Computed values

Q: What does PBEsol+SOC give for AsTe (Fm-3m, no. 225) (+1% [001] uniaxial strain, lateral dimensions fixed)?
A: The DOS within ~0.2 eV of EF is 0.511 states/eV per atom, the Fermi velocity averaged over the Fermi surface is 15.00 10⁵ m/s, the ΔE vs. the undeformed cell is 1.113 meV per atom and the stress along the uniaxial loading direction (positive for tension) is 1.435 GPa.

Q: What does DFT (LDA) give for Ni2AgAl5 (Imm2, no. 44)?
A: The DOS within ~0.2 eV of EF is 0.426 states/eV per atom.